Calculated properties

r²SCAN+rVV10 predicts that Ruddlesden–Popper Sr3Ti2O7 (I4/mmm) has a density of 5.09 g/cm³ and a cohesive energy of 6.43 eV/atom. r²SCAN+rVV10 gives cubic Ga₄SbAs₃ (P4̄3m, cubic) a density of 5.41 g/cm³, an energy above competing phases of 29 meV/atom and a cohesive energy of 3.36 eV/atom.